Computed values

[r2SCAN+rVV10] P-3m1 HfS2 doped with 1.7×10^21 cm^-3 V on Hf sites (11.1% substitution), bulk, neutral dopants in a periodic supercell, pristine r2SCAN+rVV10 lattice constants, -3m site symmetry (remark: not checked against measurements): average distance from V to its nearest neighbors = 2.440 angstrom, deviation of the vanadium position from the ideal site = 0.00 angstrom, total spin moment per impurity = 1 μ_B, mean undoped-host bond length at the substitution site = 2.539 angstrom